Simulation summary

hafnium manganese boride (Hf2MnB2) in P4/mbm, (101) face, 8.7 Å film | r2SCAN | D(E) averaged from about 0.2 eV below to about 0.2 eV above EF 0.431 states/eV per atom | spin polarization ratio near the Fermi energy -7.08 % | maximum local spin moment 3.820 Bohr magnetons
Pt5Al in P4/mmm, (110) surface, 9.8 Å film | r2SCAN | D(E) averaged from about 0.2 eV below to about 0.2 eV above EF 0.957 states/eV per atom
UCuGe in P-6m2, (11-20) surface, 10.2 Å film | LDA | D(E) averaged from about 0.2 eV below to about 0.2 eV above EF 2.848 states/eV per atom | spin polarization ratio near the Fermi energy 69.92 % | maximum local spin moment 2.048 Bohr magnetons
Y5Pd4In in P4/mmm, (110) surface, 7.4 Å film | PBEsol (remark: doubtful) | D(E) averaged from about 0.2 eV below to about 0.2 eV above EF 0.659 states/eV per atom
zirconium titanium telluride (Zr2TiTe6) in C2/m | r²SCAN+D3(BJ) | D(E) averaged from about 0.2 eV below to about 0.2 eV above EF 0.287 states/eV per atom
YbHgSn intermetallic in P6_3mc | HSEsol (remark: doubtful) | D(E) averaged from about 0.2 eV below to about 0.2 eV above EF 0.124 states/eV per atom
Mg2LaPd2 intermetallic in I4/mmm | vdW-DF3-opt2 | D(E) averaged from about 0.2 eV below to about 0.2 eV above EF 0.478 states/eV per atom
Au4InGa2 intermetallic, (10-11) film, about 11 Å thick (on the ordered crystal's own axes) | N12 | D(E) averaged from about 0.2 eV below to about 0.2 eV above EF 0.337 states/eV per atom
CMn2Sc2Si2 in I4/mmm, (100) face, 7.5 Å film | r2SCAN | D(E) averaged from about 0.2 eV below to about 0.2 eV above EF 0.601 states/eV per atom | spin polarization ratio near the Fermi energy -19.10 % | maximum local spin moment 3.288 Bohr magnetons
ordered CoTeCl0.5Br0.5 in Pmm2 | rVV10 (remark: doubtful) | D(E) averaged from about 0.2 eV below to about 0.2 eV above EF 0.511 states/eV per atom | spin polarization ratio near the Fermi energy -7.61 %
WNi4 intermetallic in I4/m, (101) face, 6.0 Å film | PBEsol | D(E) averaged from about 0.2 eV below to about 0.2 eV above EF 1.217 states/eV per atom
ordered ScSe0.8S0.2 in Immm, (010) face, 5.3 Å film | PBEsol | D(E) averaged from about 0.2 eV below to about 0.2 eV above EF 0.504 states/eV per atom
MgHf2Ni4Al intermetallic in P-3m1 | r2SCAN | D(E) averaged from about 0.2 eV below to about 0.2 eV above EF 0.605 states/eV per atom
AsNi5Te2 in I4/mmm | optB88-vdW | D(E) averaged from about 0.2 eV below to about 0.2 eV above EF 0.727 states/eV per atom
nickel bismuth selenide (NiBiSe) in P2_13, (001) face, 12.3 Å film | optB86b-vdW | D(E) averaged from about 0.2 eV below to about 0.2 eV above EF 0.543 states/eV per atom
TiNb2Mo intermetallic in F-43m, (110) face, 4.5 Å film | BLYP | D(E) averaged from about 0.2 eV below to about 0.2 eV above EF 1.527 states/eV per atom
niobium platinum silicide (NbPtSi) in Pnma, (001) face, 14.7 Å film | LDA | D(E) averaged from about 0.2 eV below to about 0.2 eV above EF 0.678 states/eV per atom
ScZr2Zn3 intermetallic in P4/mmm, (110) face, 9.3 Å film | HSE06 | D(E) averaged from about 0.2 eV below to about 0.2 eV above EF 0.661 states/eV per atom
YPtNi in P-62m, (10-10) surface, 5.9 Å film | PBEsol | D(E) averaged from about 0.2 eV below to about 0.2 eV above EF 0.885 states/eV per atom
V2Ni3 intermetallic in Cmcm, (001) face, 8.2 Å film | PBEsol | D(E) averaged from about 0.2 eV below to about 0.2 eV above EF 1.376 states/eV per atom | spin polarization ratio near the Fermi energy -0.97 % | maximum local spin moment 0.069 Bohr magnetons
Sr3MgIn2 intermetallic in P4/mmm, (110) face, 8.6 Å film | r2SCAN | D(E) averaged from about 0.2 eV below to about 0.2 eV above EF 0.944 states/eV per atom
ThCr2Si2-type As2Rh2Sr, (100) face, 4.0 Å film | r2SCAN | D(E) averaged from about 0.2 eV below to about 0.2 eV above EF 1.015 states/eV per atom
CaZn3Al intermetallic in I4mm, (100) face, 4.2 Å film | SOGGA | D(E) averaged from about 0.2 eV below to about 0.2 eV above EF 0.563 states/eV per atom
HfZr3CN3 in P4mm, (110) surface, 11.4 Å film | r2SCAN (remark: doubtful) | D(E) averaged from about 0.2 eV below to about 0.2 eV above EF 0.342 states/eV per atom